At the rVV10 level, Ge₂SbGaSe₅ (P3m1) shows an E_f of -0.29 eV/atom. At the DFT (LDA) level, Sc2Ge2SeS4 (P3m1) shows an E_f of -1.21 eV/atom. According to DFT (LDA), Fe₃Pt₂Pd₃Ni₄ (P2/m) (remark: doubtful: it includes the strain energy of another functional's geometry) has an E_f of -0.06 eV/atom. At the DFT (PBEsol) level, Li₄InVO₆ (Cm) shows an E_f of -2.11 eV/atom. According to DFT (r2SCAN), Al₆P₄SbAs (Cm) (remark: doubtful: it includes the strain energy of another functional's geometry) has an E_f of -0.61 eV/atom. According to PET-OMat-S (machine-learned potential), Si3Ge3N8 (Pm) has an E_f of -0.62 eV/atom. At the optB88-vdW level, RbNiCl₃ (P6₃/mmc) (remark: not the ground state) shows an E_f of -1.57 eV/atom. At the DFT (PBE) level, Ta₃Nb₃C₂N₄ (Cm) shows an E_f of -0.89 eV/atom.